DFT results

crystal & symmetry & theory & computed energy gap [eV] \\
\hline
LiScIn2F6 & Fm-3m & DFT-HSE06 & 3.91 \\
rhombohedral ScMo$_{2}$Zn$_{5}$C$_{2}$ & R$\bar{3}$m, no. 166 & r2SCAN+rVV10 & 0.00 \\
Li2YInO4 & I-4m2 & DD-r2SCANH with spin-orbit coupling & 5.29 \\
cubic Zn$_{6}$GeO$_{8}$ & Fm$\bar{3}$m, no. 225 & DFT-r2SCAN & 1.96 \\